## Li2Sn3O7 (space group C2, #5), hydrogen in an interstitial position (H_i)
a hydrogen-like model (on r2SCAN+rVV10's band mass) results
remark: a hydrogen-like estimate
min(E_T − E_V, E_C − E_T) for the deepest defect level in DD-RSH-CAM: 0.04 eV
E_C − E_D of interstitial hydrogen (DD-RSH-CAM): 0.04 eV

## PbCu16Si7O24 (space group Pm, #6)
B3LYP results
density ρ: 4.53 g/cc
signed distance to the hull of all other phases (positive above): 155 meV atom⁻¹

## Pd2GaSn3 (space group R-3m, #166)
DFT (r2SCAN) results
shear modulus μ: 23 GPa
Young's modulus: 63 GPa

## Cd3ZnTe4 (space group P-43m)
r2SCAN+rVV10 results
shear modulus μ: 16 GPa
Young's modulus: 42 GPa